| formula | case | method | remark | nuclear quadrupole interaction constant C_Q(¹¹⁵In) [MHz] | EFG asymmetry parameter η |
|---|---|---|---|---|---|
| a-InGaZnO₄ obtained at a quenching rate of 3 K ps⁻¹ | In atom (with a share of the trapped electrons; neighbours O at 2.22, 2.28, 2.29 and 2.44 Å; nearest metal Zn at 2.57 Å; 2.66 Å from the defect) at interstitial H (charge -1; as a hydroxyl; nearest metals Ga at 2.4 Å, In at 2.4 Å, Zn at 2.4 Å, In at 2.7 Å and Ga at 3.4 Å) | LAK on r²SCAN geometries | such values missed their lab check, which had only other elements; a learned potential made the glass; metals trap two of the electrons, and in HSE06 such forms are almost never as stable as charge +1; includes a lasting rearrangement of the glass | -289 | 0.19 |